Simulation summary

compound; symmetry; case; method; remark; E_f [eV]
vacancy-ordered double perovskite Rb2HfCl6; Fm-3m; neutral Hf interstitial, 36-atom cell, from the pure elements; MACE-MPA-0 (machine-learned potential); -; 4.91
ordered In0.4Ga0.6P0.4Sb0.6; Cm, No. 8; V(P)[0] (next to 3 Ga and 1 In), 30 atoms per supercell, pure elements as reference; DFT (LDA); doubtful: it includes the strain energy of another functional's geometry; 2.22
Y5SnTe4; I4/m; neutral Y-on-Te antisite, 30-atom cell, from the pure elements; r2SCAN+SOC; doubtful: it includes the strain energy of another functional's geometry; 5.71
Ti2PbBaO6; Amm2, No. 38; V(O)[0] (site 4 of 4), 30 atoms per supercell, pure elements as reference; MACE-MPA-0 (machine-learned potential); doubtful: it relaxed to a cell whose proportions differ from the given one's by over 8%; 5.23
Pd6BaSi4; P-6m2, No. 187; V(Si)[0] (8-fold site), 33 atoms per supercell, pure elements as reference; hybrid DFT (HSE06); doubtful: it includes the strain energy of another functional's geometry; 0.89
ordered Ag3Ta0.5Nb0.5S4; P-4m2, No. 115; V(S)[0] (next to 3 Ag and 1 Nb), 32 atoms per supercell, pure elements as reference; DFT (r2SCAN); -; 2.61
Ag5F3Br2; C2/m, No. 12; V(Ag)[0] (10-fold site), 30 atoms per supercell, pure elements as reference; MACE-MPA-0+D3(BJ) (machine-learned potential); -; 0.06
NbTa3Hf3C7; P1, No. 1; Nb(Hf)[0] (site 1 of 3), 28 atoms per supercell, pure elements as reference; hybrid DFT (HSE06); doubtful: it includes the strain energy of another functional's geometry; 0.94
FeTi2LaO6; R3, No. 146; V(Fe)[0], 40 atoms per supercell, pure elements as reference; DFT (r2SCAN); -; -1.88
Ta2W3C5; P-6m2; neutral W-on-Ta antisite, 40-atom cell, from the pure elements; DFT (r2SCAN); -; 0.07
TcCsCl6; R-3m, No. 166; Tc(i)[0], 32 atoms per supercell, pure elements as reference; DFT (PBEsol); -; 2.11
Fe8TaZrHf2; P3m1, No. 156; Fe(Hf)[0] (next to 12 Fe, 3 Hf and 1 Zr), 36 atoms per supercell, pure elements as reference; r2SCAN+rVV10; -; 0.86
Ag12CuIn3; P4/mmm; neutral O interstitial, 32-atom cell, from the pure elements; DFT (PBEsol); -; -0.11
ordered In0.6Al0.4As0.2Sb0.8; C2, No. 5; In(Sb)[0] (next to 1 Al and 3 In), 30 atoms per supercell, pure elements as reference; hybrid DFT (HSE06); doubtful: it includes the strain energy of another functional's geometry; 2.14
Ti2ZrBa3O9; P-3m1, No. 164; F(i)[0], 30 atoms per supercell, pure elements as reference; optB86b-vdW; doubtful: it includes the strain energy of another functional's geometry; 1.58
Ga2InAs2Sb; Cm, No. 8; V(In)[0], 36 atoms per supercell, pure elements as reference; DFT (PBEsol); -; 2.85
NbPdCu4; F-43m; neutral Cu vacancy, 24-atom cell, from the pure elements; r2SCAN+SOC; doubtful: it includes the strain energy of another functional's geometry; 0.89
Sn5Ge11; P-4m2; neutral Sn vacancy (site 2 of 3), 32-atom cell, Sn-rich; r2SCAN+D3(BJ)-ATM; -; 2.68
ordered Mg0.4Zn0.6S0.2Se0.8; R3m, No. 160; V(S)[0], 40 atoms per supercell, pure elements as reference; r2SCAN+D3(BJ); -; 4.13
InAl3As2Sb2; Cmm2; neutral As vacancy, 32-atom cell, from the pure elements; r2SCAN+D3(BJ); -; 3.67
AlLaGeO5; C2/c, No. 15; V(La)[0], 32 atoms per supercell, pure elements as reference; SevenNet-0+D3(BJ) (machine-learned potential); -; 13.18
Zr6HfSc; Amm2, No. 38; Sc(Zr)[0] (site 2 of 4), 32 atoms per supercell, pure elements as reference; hybrid DFT (HSE06); doubtful: it includes the strain energy of another functional's geometry; -0.09
Hf3PtSe8; P-3m1; neutral Pt vacancy, 48-atom cell, from the pure elements; SG4; doubtful: it includes the strain energy of another functional's geometry; 3.61
SnTi2ZrSe8; -; V(Ti)[0] in a sheet, 24 atoms per supercell, pure elements as reference; DFT (LDA); doubtful: it includes the strain energy of another functional's geometry; 4.79